H-covered AlN(0001), neutral P atom on N's site, H on three top atoms in four, 1.00 nm² cell
functional: r²SCAN+rVV10
remark: includes a rearrangement of the surface
mean length of the P atom's bonds to the host (in the second atomic layer): 2.36 Å